Task: estimate the B2GP-PLYP-D3(BJ)//ωB97X-D3(BJ) result for the gas-phase dissociative ionization e⁻ + AsH2(NiPr2) → AsH2 + NiPr2⁺ (rearranged) + 2 e⁻ (remark: not checked against measurements).
Answer: thermochemical threshold energy at 0 K 6.78 eV

Q: What does B2GP-PLYP-D3(BJ)//ωB97X-D3(BJ) give for the gas-phase dissociative electron attachment e⁻ + PdH(hfac) → Pd(hfac)⁻ + H (hfac: hexafluoroacetylacetonato) (remark: not checked against measurements)?
A: The thermochemical threshold energy at 0 K is 0.18 eV.

Q: What does ωB97M-V//ωB97X-D3(BJ) give for the gas-phase dissociative electron attachment e⁻ + As(SMe)3 → As(SMe)2⁻ + SMe (remark: not checked against measurements)?
A: The thermochemical threshold energy at 0 K is 0.67 eV.

Q: What does CCSD(T)//ωB97X-D3(BJ) give for the gas-phase dissociative ionization e⁻ + SiMe3(NEtMe) → SiMe2(NEtMe)⁺ + CH3 + 2 e⁻ (remark: not checked against measurements)?
A: The thermochemical threshold energy at 0 K is 9.22 eV.

Q: What does PBE0-D3(BJ)//ωB97X-D3(BJ) give for electron-impact cracking of Cr(CO)4(OH2) gas to Cr(CO)3(OH2)⁺ + CO + 2e⁻ (remark: not checked against measurements; a ground state's spin is unsure)?
A: The thermochemical threshold energy at 0 K is 7.74 eV.

Task: estimate the ωB97M-V//ωB97X-D3(BJ) result for gas-phase dissociative attachment (e + Y(NCO)3 → NCO⁻ + Y(NCO)2) (remark: not checked against measurements).
Answer: thermochemical threshold energy at 0 K 1.84 eV

Task: estimate the B2GP-PLYP-D3(BJ)//ωB97X-D3(BJ) result for the gas-phase dissociative electron attachment e⁻ + Ni(OH)(dmap) → Ni(dmap)⁻ + OH (dmap: 1-dimethylamino-2-propoxo) (remark: not checked against measurements; a ground state's spin is unsure; an electronic state is unsure).
Answer: thermochemical threshold energy at 0 K 4.28 eV

Task: estimate the r2SCAN-D4//ωB97X-D3(BJ) result for gas-phase dissociative attachment (e + Co(CF3)(CO)4 → CF3⁻ + Co(CO)4) (remark: not checked against measurements; the double hybrid and the other functionals disagree).
Answer: thermochemical threshold energy at 0 K 0.59 eV